First-principles data

compound & space group & method & remark & result \\
\hline
ordered AlI$_{0.5}$Cl$_{0.5}$Br$_2$ & P1, no. 1 & optB88-vdW & - & orientationally averaged effective hole mass (harmonic average) 1.231 m_e \\
RbYSeTe & R3m, no. 160 & r2SCAN & - & orientationally averaged effective hole mass (harmonic average) 0.430 m_e \\
Li$_2$RaSiS$_4$ & I$\bar{4}$2m, no. 121 & r2SCAN & - & orientationally averaged effective hole mass (harmonic average) 1.099 m_e \\
FrGe$_2$F$_5$ & I4/mmm, no. 139 & r2SCAN+SOC & - & orientationally averaged effective hole mass (harmonic average) 0.605 m_e \\
BaPO3 & Fm-3m & PBEsol & - & orientationally averaged effective hole mass (harmonic average) 0.794 m_e \\
BaInO$_6$I & P312, no. 149 & r2SCAN & doubtful & orientationally averaged effective hole mass (harmonic average) 5.894 m_e \\
magnesium hexafluorosilicate & R$\bar{3}$, no. 148 & HSE03 & doubtful & orientationally averaged effective hole mass (harmonic average) 3.983 m_e \\
Sr$_2$AuP & R$\bar{3}$m, no. 166 & PBEsol & doubtful & orientationally averaged effective hole mass (harmonic average) 0.602 m_e \\
PbZnS2 & Pmn21 & r2SCAN & - & orientationally averaged effective hole mass (harmonic average) 0.895 m_e \\
CaThI2Br4 & C2 & rev-vdW-DF2 & doubtful & orientationally averaged effective hole mass (harmonic average) 2.220 m_e \\
ordered HfSn$_{0.5}$Ge$_{0.5}$O$_4$ & Cmm2, no. 35 & mBJ & - & orientationally averaged effective hole mass (harmonic average) 2.232 m_e \\
lithium thioindate & P$\bar{4}$m2, no. 115 & PBEsol & - & orientationally averaged effective hole mass (harmonic average) 0.566 m_e; shear modulus (VRH average) 16.89 GPa; aggregate Young's modulus Y (VRH) 44.72 GPa; stiffness matrix element C11 85.54 GPa; stiffness matrix element C12 19.17 GPa \\
HgPb$_2$Br$_4$ & C2/m, no. 12 & r2SCAN & - & orientationally averaged effective hole mass (harmonic average) 0.475 m_e \\
ordered In$_{0.4}$Al$_{0.6}$P$_{0.8}$Sb$_{0.2}$ & R3m, no. 160 & LDA & - & orientationally averaged effective hole mass (harmonic average) 0.263 m_e \\
CaMnBrCl$_5$ & P1, no. 1 & r2SCAN+rVV10 & - & orientationally averaged effective hole mass (harmonic average) 2.255 m_e; highest zone-center phonon frequency of the computed cell 347.9 cm^-1; largest local spin magnetic moment μ$_{spin}$ 3.034 μ_B; CaMnCl$_6$–CaMnBr$_6$ mixing energy (C2 endmembers as reference) -1.455 meV per atom \\
SrAg$_2$Se$_2$ & P$\bar{3}$m1, no. 164 & PBEsol & - & orientationally averaged effective hole mass (harmonic average) 0.163 m_e; shear modulus (VRH average) 17.15 GPa; aggregate Young's modulus Y (VRH) 46.77 GPa; stiffness matrix element C11 91.98 GPa; stiffness matrix element C12 42.92 GPa \\
Al$_6$P$_2$AsSb$_3$ & P3m1, no. 156 & r2SCAN & - & orientationally averaged effective hole mass (harmonic average) 0.299 m_e \\
ordered AlP$_{0.4}$Sb$_{0.6}$ & Imm2, no. 44 & r2SCAN & - & orientationally averaged effective hole mass (harmonic average) 0.323 m_e \\
HfAuGa & F$\bar{4}$3m, no. 216 & r2SCAN & - & orientationally averaged effective hole mass (harmonic average) 0.681 m_e \\
Tl$_3$TeI & C2/m, no. 12 & LDA & - & orientationally averaged effective hole mass (harmonic average) 0.349 m_e \\
BeMgCd$_2$TeSe$_3$ & Cm, no. 8 & PBEsol+D3 & - & orientationally averaged effective hole mass (harmonic average) 0.292 m_e \\
AlWN$_3$ & P2$_1$/m, no. 11 & HSE06 & doubtful & orientationally averaged effective hole mass (harmonic average) 1.074 m_e \\
La2TeSeS & P2/m & SCAN+rVV10 & doubtful & orientationally averaged effective hole mass (harmonic average) 0.885 m_e \\
NaPt$_2$Se$_3$ & R$\bar{3}$m, no. 166 & r2SCAN & - & orientationally averaged effective hole mass (harmonic average) 0.698 m_e \\